{"formula": "non-crystalline SiO2 with 4.1 surface OH groups per square nanometer", "case": "reaction [C2H5O]* + MoF6 → F* + [C2H5O]MoF5 at a full inhibitor layer of ethanol (bound by EtOH + OH* → C2H5O* + H2O; 3.4 per nm²), less one molecule per cell,, 1.45 nm² supercell, gas pressure 10 Pa", "xc": "transition-state theory on HSE06-D3(BJ)//r2SCAN+rVV10", "remark": "not checked against measurements; one patch of a glass that a learned potential made; the slab has a lower form; with estimated vibrations", "log10 of the rate constant of the reaction from the adsorbed state in s⁻¹ (400 °C)": 0.6}